DFT results

[r2SCAN+rVV10] beryllium metaphosphate (BeP2O6) in Aea2: density ρ = 2.04 g/cm3, ΔE vs. competing phases = 33 meV atom⁻¹, cohesive energy = 5.62 eV/atom
[r2SCAN+rVV10] PbSnS2 in P2_1/m: density ρ = 6.39 g/cm3, ΔE vs. competing phases = 15 meV atom⁻¹, cohesive energy = 3.76 eV/atom [measured: PbSnS2 (teallite, Pnma): density 6.36 g/cm³ (measured specific gravity)]
[r2SCAN+rVV10] KNaLuF5 in C2/m: density ρ = 4.66 g/cm3, ΔE vs. competing phases = 50 meV atom⁻¹, cohesive energy = 5.10 eV/atom
[r2SCAN+rVV10] Sc2RuSi2 in C2/m: density ρ = 4.82 g/cm3, ΔE vs. competing phases = 6 meV atom⁻¹, cohesive energy = 5.89 eV/atom, density of states at the Fermi level = 0.56 per eV per atom